Relaxed structures from a DFT study of one Sc atom on free-standing monolayer 1H-MoSe2 with two neighbouring empty Se columns

They can include metastable forms and reference structures, such as a clean host or a free molecule. Learned potentials proposed many of the starting structures, and made any amorphous part.

A slab (Mo27ScSe50, net moment 1 μB), relaxed in r2SCAN+rVV10:
78
Lattice="14.8664 8.5831 0 -14.8664 8.5831 0 0 0 17" pbc="T T F"
Se 4.154 4.304 6.536
Se -9.031 10.023 6.542
Se 0.797 4.072 6.594
Se -5.748 4.329 6.607
Se -2.422 4.259 6.589
Se 7.502 4.33 6.625
Se -0.79 7.13 6.604
Se 2.499 7.089 6.621
Se -10.911 7.231 6.616
Se -7.446 7.205 6.621
Se -4.093 7.178 6.598
Se 5.839 7.179 6.599
Se 9.198 7.229 6.639
Se -14.007 9.052 6.578
Se 0.867 10.025 6.617
Se 4.173 10.015 6.601
Se -5.698 10.064 6.609
Se -2.396 10.062 6.619
Se 7.496 10.052 6.608
Se 10.87 10.074 6.625
Se 2.558 12.909 6.571
Se 5.813 12.91 6.606
Se 12.596 7.339 6.665
Se -3.991 12.982 6.655
Se -0.699 13.008 6.656
Mo 2.508 5.121 8.245
Mo -10.518 11.083 8.243
Mo 0.236 2.286 8.272
Mo -2.331 2.411 8.28
Mo -0.79 5.202 8.259
Mo -7.409 5.278 8.258
Mo -4.093 5.271 8.259
Mo 5.794 5.273 8.251
Mo 9.17 5.309 8.278
Mo -12.787 7.536 8.258
Mo -5.74 8.145 8.256
Mo -2.434 8.12 8.26
Mo 0.853 8.091 8.256
Mo 4.172 8.101 8.252
Mo 7.491 8.147 8.267
Mo -9.131 8.19 8.252
Mo 10.857 8.206 8.31
Mo -7.381 10.969 8.255
Mo -4.041 11.028 8.274
Mo -0.747 11.003 8.286
Mo 2.53 10.968 8.264
Mo 5.824 10.991 8.261
Mo 9.143 11.017 8.274
Mo 1.048 13.886 8.282
Mo 4.159 13.856 8.274
Mo -2.341 13.959 8.327
Mo 13.986 8.548 8.359
Se 0.813 4.102 9.915
Se -5.752 4.345 9.917
Se -2.426 4.279 9.936
Se 7.478 4.321 9.896
Se -0.787 7.128 9.909
Se 2.503 7.079 9.877
Se -10.891 7.232 9.894
Se -7.45 7.209 9.888
Se -4.098 7.178 9.916
Se 5.823 7.171 9.911
Se 9.148 7.22 9.925
Se -2.413 10.031 9.923
Se 0.888 9.991 9.916
Se 4.176 10.004 9.916
Se -5.715 10.053 9.912
Se 7.484 10.053 9.924
Se -4.037 12.946 9.93
Se 5.826 12.907 9.92
Se 4.15 4.299 9.955
Se -13.76 9.192 10.031
Se -9.041 10.026 9.955
Se 10.847 10.11 9.953
Se -0.704 12.937 9.988
Se 2.572 12.885 9.969
Se 12.469 7.309 10.088
Sc 0.121 15.406 10.464

A slab (Mo27ScSe50, net moment 1 μB), relaxed in r2SCAN+rVV10:
78
Lattice="14.8664 8.5831 0 -14.8664 8.5831 0 0 0 17" pbc="T T F"
Se 0.82 0.568 6.518
Se 4.155 4.328 6.492
Se -2.41 4.351 6.514
Se -9.079 10.041 6.515
Se -0.769 12.905 6.538
Se -2.232 15.792 6.54
Se 0.811 4.092 6.586
Se -5.744 4.327 6.574
Se 7.479 4.33 6.569
Se 2.51 7.127 6.568
Se -10.824 7.231 6.56
Se -7.457 7.21 6.611
Se -4.106 7.191 6.567
Se -0.78 7.162 6.561
Se 5.853 7.202 6.554
Se 9.222 7.217 6.577
Se -5.744 10.049 6.568
Se -2.428 10.034 6.573
Se 0.876 10.034 6.573
Se 4.164 10.053 6.562
Se 7.515 10.067 6.567
Se 10.959 10.071 6.581
Se -4.059 12.913 6.567
Se 5.784 12.934 6.586
Se 2.476 12.988 6.594
Mo 0.097 2.313 8.225
Mo 4.289 2.514 8.203
Mo -2.237 2.575 8.218
Mo 2.533 5.183 8.205
Mo -7.414 5.271 8.234
Mo -4.103 5.292 8.225
Mo -0.783 5.254 8.222
Mo 5.807 5.291 8.203
Mo 9.161 5.288 8.212
Mo -12.61 7.833 8.189
Mo -2.435 8.124 8.227
Mo 0.862 8.112 8.218
Mo 4.177 8.128 8.209
Mo 10.939 8.15 8.213
Mo -9.157 8.207 8.232
Mo -5.751 8.153 8.23
Mo 7.524 8.154 8.211
Mo -7.418 10.978 8.216
Mo -4.081 11.002 8.224
Mo -0.774 10.996 8.234
Mo 2.51 10.992 8.226
Mo 5.822 11.004 8.223
Mo 9.186 11.005 8.22
Mo -2.377 13.861 8.227
Mo 0.726 13.922 8.231
Mo 4.148 13.925 8.246
Mo -0.405 16.221 8.212
Se 0.83 4.109 9.844
Se 7.472 4.34 9.85
Se 2.518 7.119 9.848
Se 9.218 7.216 9.846
Se -5.736 4.319 9.879
Se -2.405 4.346 9.927
Se 4.153 4.332 9.912
Se -7.449 7.211 9.857
Se -4.102 7.188 9.888
Se -0.774 7.159 9.88
Se 5.852 7.194 9.858
Se -10.836 7.26 9.946
Se -2.434 10.033 9.883
Se 0.873 10.01 9.875
Se 4.175 10.024 9.872
Se -9.087 10.072 9.917
Se -5.751 10.058 9.879
Se 7.518 10.054 9.869
Se 10.958 10.064 9.855
Se -4.072 12.917 9.873
Se -0.785 12.926 9.942
Se 2.48 12.907 9.917
Se 5.801 12.912 9.884
Se -2.25 15.785 9.888
Se 0.777 0.545 9.963
Sc 1.462 15.277 10.508

A slab (Mo27ScSe50, net moment 1 μB), relaxed in r2SCAN+rVV10:
78
Lattice="14.8664 8.5831 0 -14.8664 8.5831 0 0 0 17" pbc="T T F"
Se 4.16 4.331 6.541
Se -9.065 10.024 6.535
Se 0.828 0.504 6.576
Se 0.803 4.096 6.618
Se -5.756 4.318 6.617
Se -2.411 4.339 6.572
Se 7.495 4.327 6.626
Se 2.512 7.111 6.623
Se -10.947 7.235 6.595
Se -7.482 7.2 6.622
Se -4.111 7.185 6.602
Se -0.783 7.158 6.607
Se 5.861 7.197 6.61
Se -5.733 10.046 6.6
Se -2.417 10.044 6.609
Se 0.87 10.02 6.608
Se 4.165 10.029 6.599
Se 7.51 10.057 6.619
Se -4.012 12.929 6.64
Se 2.472 12.937 6.591
Se 5.774 12.914 6.604
Se -0.712 12.956 6.626
Se 9.242 7.215 6.655
Se 10.91 10.053 6.656
Se -2.22 15.817 6.665
Mo 4.338 2.514 8.243
Mo -9.182 8.191 8.246
Mo 0.128 2.317 8.259
Mo -2.322 2.542 8.282
Mo 2.524 5.159 8.254
Mo -7.438 5.273 8.256
Mo -4.107 5.285 8.265
Mo -0.791 5.252 8.276
Mo 5.804 5.286 8.256
Mo -12.775 7.643 8.272
Mo -5.769 8.141 8.253
Mo -2.44 8.127 8.262
Mo 0.862 8.107 8.259
Mo 4.179 8.12 8.257
Mo 7.525 8.149 8.274
Mo 10.913 8.155 8.328
Mo -7.407 10.959 8.252
Mo -4.07 10.992 8.268
Mo -0.758 10.989 8.275
Mo 2.514 10.983 8.26
Mo 5.81 10.995 8.261
Mo 9.15 11.014 8.286
Mo -5.688 13.866 8.278
Mo -2.337 13.879 8.31
Mo 0.917 13.94 8.281
Mo 4.106 13.878 8.26
Mo -0.477 16.416 8.358
Se 0.814 4.112 9.894
Se -5.774 4.353 9.917
Se 2.514 7.106 9.889
Se -10.913 7.234 9.914
Se -7.488 7.207 9.877
Se -4.119 7.193 9.917
Se -0.78 7.17 9.921
Se 5.844 7.187 9.913
Se 9.188 7.193 9.93
Se -5.749 10.037 9.912
Se -2.422 10.034 9.925
Se 0.883 10.009 9.918
Se 4.163 10.025 9.917
Se 7.476 10.058 9.924
Se -7.39 12.894 9.896
Se -4.045 12.891 9.926
Se 2.488 12.924 9.936
Se 5.775 12.917 9.909
Se 1.071 0.646 10.034
Se 4.158 4.32 9.957
Se -2.426 4.363 9.97
Se -9.073 10.023 9.956
Se 10.846 10.084 9.988
Se -0.692 12.919 9.954
Se -2.309 15.723 10.088
Sc -1.471 0.98 10.465

A slab (Mo27ScSe50, net moment 1 μB), relaxed in r2SCAN+rVV10:
78
Lattice="14.8664 8.5831 0 -14.8664 8.5831 0 0 0 17" pbc="T T F"
Se -2.426 4.332 6.611
Se -7.398 7.187 6.631
Se -4.094 7.181 6.636
Se -0.775 7.156 6.649
Se -10.807 7.366 6.639
Se -9.018 10.032 6.587
Se -2.433 10.03 6.642
Se 0.88 10.029 6.647
Se -5.725 10.057 6.638
Se 4.141 10.053 6.649
Se -0.819 12.905 6.632
Se 0.778 4.098 6.653
Se 4.106 4.161 6.66
Se -5.762 4.308 6.656
Se 7.489 4.352 6.661
Se 2.518 7.088 6.663
Se 5.84 7.168 6.659
Se 9.24 7.236 6.704
Se -13.973 9.001 6.67
Se 10.906 10.047 6.699
Se 7.486 10.06 6.666
Se -4.066 12.928 6.671
Se 5.744 12.958 6.658
Se 2.403 13.056 6.673
Se -2.186 15.807 6.744
Mo 0.163 2.291 8.31
Mo -2.329 2.538 8.32
Mo 2.463 5.128 8.294
Mo -0.806 5.242 8.314
Mo 5.799 5.239 8.302
Mo -7.425 5.294 8.296
Mo -4.112 5.285 8.302
Mo 9.156 5.3 8.326
Mo -5.741 8.142 8.295
Mo -2.437 8.123 8.3
Mo 0.877 8.103 8.298
Mo 4.166 8.114 8.299
Mo 7.504 8.146 8.322
Mo -9.033 8.168 8.293
Mo -12.02 8.813 8.312
Mo -10.648 10.742 8.293
Mo -7.362 11.017 8.3
Mo -4.076 10.992 8.311
Mo -0.778 10.952 8.308
Mo 2.487 11.04 8.298
Mo 5.79 11.021 8.3
Mo 9.139 11.011 8.329
Mo 0.631 13.95 8.334
Mo 4.077 13.971 8.296
Mo 10.91 8.171 8.382
Mo -2.413 13.837 8.351
Mo -0.316 16.11 8.4
Se 0.792 4.121 9.945
Se 4.102 4.155 9.932
Se 2.517 7.085 9.928
Se -10.785 7.341 9.947
Se 4.137 10.053 9.945
Se 2.424 13.044 9.946
Se 5.743 12.961 9.931
Se -5.779 4.348 9.956
Se 7.468 4.336 9.957
Se -2.441 4.36 10.005
Se -7.4 7.192 9.954
Se -4.099 7.187 9.959
Se -0.773 7.168 9.957
Se 5.817 7.161 9.954
Se 9.184 7.212 9.984
Se -9.021 10.026 10.001
Se -5.736 10.044 9.962
Se -2.431 10.017 9.969
Se 0.89 10.02 9.953
Se 7.448 10.067 9.962
Se 10.832 10.089 10.037
Se -4.095 12.885 9.985
Se -0.793 12.857 10.027
Se -13.816 9.104 10.1
Se -2.245 15.701 10.118
Sc -1.477 0.969 10.413

A slab (Mo27ScSe50, net moment 1 μB), relaxed in r2SCAN+rVV10:
78
Lattice="14.8664 8.5831 0 -14.8664 8.5831 0 0 0 17" pbc="T T F"
Se -2.428 4.564 6.708
Se 0.801 0.491 6.843
Se 0.783 4.265 6.801
Se -7.441 7.182 6.844
Se -4.144 7.245 6.835
Se 9.144 7.15 6.805
Se -0.768 7.267 6.833
Se -10.871 7.353 6.85
Se -9.087 10.013 6.803
Se -2.464 10.024 6.833
Se 0.916 10.029 6.842
Se 4.198 10.036 6.843
Se -5.784 10.05 6.831
Se -0.809 12.776 6.772
Se -4.108 12.865 6.841
Se 2.494 12.964 6.822
Se 4.082 4.162 6.864
Se -5.735 4.321 6.853
Se 7.443 4.311 6.852
Se 2.536 7.121 6.861
Se 5.833 7.151 6.856
Se 11.062 10.028 6.91
Se 7.551 10.054 6.867
Se 5.765 12.947 6.875
Se -2.193 15.636 6.861
Mo 0.264 2.557 8.499
Mo -2.321 2.96 8.5
Mo 2.468 5.181 8.501
Mo 5.78 5.222 8.502
Mo -7.407 5.282 8.501
Mo -4.123 5.367 8.501
Mo -0.79 5.388 8.5
Mo 10.772 7.965 8.503
Mo -9.095 8.149 8.501
Mo 0.898 8.141 8.5
Mo 4.187 8.117 8.501
Mo 7.524 8.114 8.502
Mo -5.793 8.166 8.501
Mo -2.463 8.155 8.501
Mo -12.109 8.825 8.502
Sc 13.261 9.153 8.506
Mo -10.725 10.746 8.502
Mo -0.784 10.91 8.501
Mo -7.413 10.995 8.502
Mo -4.121 10.971 8.501
Mo 2.547 11.005 8.501
Mo 5.838 10.999 8.501
Mo 9.235 11.008 8.501
Mo -2.404 13.707 8.502
Mo 0.727 13.694 8.501
Mo -5.742 13.848 8.502
Mo 4.065 13.951 8.501
Mo -0.101 15.765 8.503
Se 4.081 4.162 10.14
Se -5.734 4.322 10.149
Se 2.535 7.121 10.14
Se 5.832 7.151 10.147
Se 11.062 10.03 10.095
Se 7.55 10.055 10.136
Se 5.766 12.947 10.127
Se -2.195 15.634 10.146
Se 0.802 0.495 10.162
Se 0.782 4.263 10.199
Se 7.443 4.311 10.152
Se -7.441 7.182 10.158
Se -4.143 7.245 10.166
Se 9.144 7.151 10.199
Se -0.767 7.267 10.168
Se -10.87 7.352 10.153
Se -9.087 10.013 10.2
Se -5.784 10.05 10.172
Se -2.464 10.023 10.169
Se 0.916 10.028 10.158
Se 4.198 10.036 10.159
Se -0.808 12.775 10.23
Se -4.108 12.864 10.163
Se 2.494 12.964 10.18
Se -2.427 4.563 10.292

A slab (Mo27ScSe50, net moment 1 μB), relaxed in r2SCAN+rVV10:
78
Lattice="14.8664 8.5831 0 -14.8664 8.5831 0 0 0 17" pbc="T T F"
Se 4.252 4.417 6.75
Se 0.685 0.459 6.765
Se -5.768 4.357 6.847
Se -2.459 4.374 6.785
Se -0.758 7.122 6.849
Se -4.1 7.208 6.835
Se -10.951 7.266 6.824
Se 5.887 7.256 6.831
Se -8.947 10.038 6.761
Se -5.667 10.042 6.825
Se -2.377 10.032 6.841
Se 0.898 10.003 6.849
Se 4.18 10.044 6.836
Se 7.499 10.091 6.841
Se 10.853 10.061 6.82
Se -4.029 12.898 6.838
Se -0.704 12.948 6.846
Se 2.502 12.925 6.811
Se 5.774 12.942 6.845
Se -2.325 15.765 6.802
Se 0.826 3.981 6.899
Se 2.539 7.099 6.869
Se -7.486 7.227 6.885
Se 9.215 7.22 6.866
Se -7.331 12.929 6.876
Sc 2.233 2.046 8.493
Mo -0.259 2.18 8.497
Mo -2.478 2.574 8.499
Mo 4.656 2.695 8.501
Mo 2.586 5.145 8.499
Mo -0.796 5.202 8.499
Mo -7.439 5.292 8.499
Mo -4.12 5.321 8.499
Mo 5.859 5.381 8.5
Mo -12.783 7.613 8.498
Mo -2.415 8.115 8.499
Mo 0.888 8.079 8.499
Mo 4.207 8.14 8.499
Mo -9.197 8.233 8.5
Mo -5.742 8.163 8.5
Mo 7.532 8.19 8.5
Mo 10.906 8.177 8.499
Mo -7.291 10.957 8.5
Mo -4.029 10.988 8.5
Mo -0.733 10.986 8.499
Mo 2.536 10.985 8.499
Mo 5.815 11.02 8.499
Mo 9.147 11.029 8.499
Mo -5.658 13.875 8.5
Mo -2.392 13.867 8.499
Mo 0.964 13.923 8.499
Mo 4.106 13.907 8.499
Mo -0.556 16.244 8.498
Se 0.826 3.979 10.095
Se -0.758 7.121 10.149
Se 2.539 7.099 10.13
Se -7.486 7.226 10.114
Se 9.215 7.22 10.134
Se 0.898 10.003 10.149
Se -7.331 12.929 10.125
Se 0.688 0.46 10.228
Se -5.768 4.357 10.151
Se -2.458 4.374 10.213
Se -4.099 7.208 10.164
Se -10.952 7.266 10.173
Se 5.887 7.256 10.168
Se -8.946 10.037 10.24
Se -5.666 10.042 10.175
Se -2.377 10.032 10.158
Se 4.18 10.044 10.163
Se 7.499 10.092 10.158
Se 10.853 10.061 10.179
Se -4.028 12.899 10.162
Se -0.704 12.948 10.152
Se 2.502 12.926 10.187
Se 5.774 12.942 10.153
Se -2.324 15.766 10.197
Se 4.251 4.418 10.25

A slab (Mo27ScSe50, net moment 1 μB), relaxed in r2SCAN+rVV10:
78
Lattice="14.8664 8.5831 0 -14.8664 8.5831 0 0 0 17" pbc="T T F"
Se 0.946 0.561 6.602
Se 0.786 4.202 6.74
Se -2.447 4.329 6.711
Se -2.261 15.744 6.674
Se -5.773 4.279 6.796
Se 2.508 7.099 6.804
Se 5.832 7.123 6.83
Se -10.911 7.196 6.791
Se -7.499 7.171 6.82
Se -4.154 7.186 6.775
Se -0.818 7.188 6.759
Se 9.214 7.184 6.819
Se -5.808 10.042 6.818
Se -2.463 10.044 6.778
Se 0.863 10.003 6.774
Se 4.167 9.993 6.796
Se 7.52 10.011 6.811
Se 10.949 10.049 6.783
Se -7.42 12.875 6.849
Se -4.059 12.903 6.806
Se -0.731 12.914 6.764
Se 2.451 12.921 6.766
Se 5.769 12.873 6.8
Se 4.097 4.171 6.872
Se -9.205 10.017 6.876
Mo -0.35 16.302 8.218
Mo 0.233 2.343 8.317
Mo -2.249 2.523 8.408
Mo -4.125 5.272 8.422
Mo -0.839 5.269 8.405
Mo -12.694 7.786 8.434
Mo -2.474 8.13 8.426
Mo 0.843 8.098 8.429
Mo 10.975 8.133 8.411
Mo -0.78 10.972 8.432
Mo 2.497 10.966 8.436
Mo 4.079 13.84 8.442
Mo -2.339 13.87 8.43
Mo 0.851 13.934 8.423
Mo -7.441 5.238 8.451
Mo 2.446 5.17 8.452
Mo 5.779 5.225 8.501
Mo -9.187 8.106 8.478
Mo -5.802 8.121 8.454
Mo 4.158 8.085 8.46
Mo 7.521 8.109 8.464
Mo -7.455 10.96 8.499
Mo -4.101 10.989 8.454
Mo 5.821 10.955 8.452
Mo 9.2 10.961 8.455
Mo -5.705 13.849 8.464
Mo -10.787 10.926 8.614
Se 2.057 1.244 9.953
Se 0.713 4.158 10.05
Se -5.752 4.294 10.088
Se -2.448 4.338 10.092
Se -10.904 7.138 10.124
Se 2.474 7.104 10.091
Se -7.478 7.152 10.1
Se -4.131 7.17 10.089
Se -0.82 7.166 10.077
Se 5.835 7.16 10.121
Se 9.258 7.204 10.077
Se -5.764 10.023 10.118
Se -2.443 10.029 10.096
Se 0.859 9.999 10.086
Se 4.153 10.009 10.101
Se 7.52 10.022 10.105
Se 11.017 10.023 10.099
Se -7.39 12.893 10.13
Se -4.03 12.914 10.095
Se -0.714 12.916 10.095
Se 2.441 12.915 10.101
Se 5.765 12.875 10.095
Se -2.099 15.84 10.054
Se 4.085 4.287 10.181
Se -9.11 9.982 10.189
Sc -0.641 0.921 10.398

A slab (Mo27ScSe50, net moment 1 μB), relaxed in r2SCAN+rVV10:
78
Lattice="14.8664 8.5831 0 -14.8664 8.5831 0 0 0 17" pbc="T T F"
Se -2.412 4.339 6.549
Se 4.163 4.318 6.519
Se -9.065 10.009 6.515
Se 0.805 0.482 6.616
Se 0.794 4.111 6.572
Se -5.744 4.307 6.613
Se 2.518 7.104 6.603
Se -10.949 7.204 6.574
Se -7.485 7.188 6.61
Se -4.11 7.183 6.585
Se -0.782 7.166 6.585
Se 5.873 7.189 6.593
Se 9.249 7.212 6.645
Se -5.731 10.04 6.577
Se 0.878 10.03 6.595
Se 4.185 10.018 6.587
Se -2.407 10.052 6.589
Se 7.535 10.053 6.616
Se -7.366 12.903 6.603
Se -4.001 12.932 6.625
Se 2.516 12.92 6.571
Se 5.798 12.898 6.597
Se -0.682 12.981 6.623
Se 10.943 10.051 6.675
Se -2.219 15.841 6.679
Mo 0.162 2.366 8.236
Mo 2.521 5.141 8.23
Mo 5.807 5.275 8.235
Mo -5.77 8.138 8.235
Mo -2.439 8.132 8.241
Mo 0.868 8.107 8.238
Mo 4.19 8.105 8.24
Mo -9.188 8.185 8.232
Mo -7.405 10.953 8.229
Mo -4.066 10.988 8.245
Mo 2.535 10.969 8.248
Mo -10.523 11.089 8.222
Mo -2.274 2.578 8.284
Mo -7.425 5.264 8.251
Mo -4.098 5.285 8.254
Mo -0.795 5.255 8.253
Mo -12.77 7.576 8.255
Mo 7.533 8.141 8.264
Mo 10.916 8.135 8.332
Mo -0.755 10.999 8.262
Mo 5.831 10.982 8.255
Mo 9.174 11.009 8.288
Mo -5.689 13.859 8.261
Mo -2.333 13.895 8.302
Mo 0.998 13.93 8.273
Mo 4.137 13.859 8.257
Mo -0.545 16.483 8.433
Se 0.808 4.137 9.887
Se 4.158 4.308 9.935
Se -5.758 4.35 9.913
Se 2.516 7.095 9.865
Se -10.916 7.223 9.905
Se -7.489 7.206 9.863
Se -4.116 7.2 9.899
Se -0.778 7.179 9.898
Se 5.849 7.172 9.897
Se 9.178 7.178 9.922
Se -9.069 10.018 9.936
Se -5.747 10.035 9.89
Se -2.418 10.04 9.905
Se 0.888 10.01 9.899
Se 4.178 10.006 9.905
Se 7.497 10.047 9.92
Se -7.389 12.883 9.877
Se -4.042 12.88 9.904
Se -0.676 12.932 9.936
Se 2.522 12.894 9.934
Se 5.799 12.902 9.91
Se 1.107 0.703 9.985
Se -2.417 4.379 9.969
Se 10.893 10.083 9.984
Se -2.373 15.684 10.106
Sc -1.421 0.894 10.485
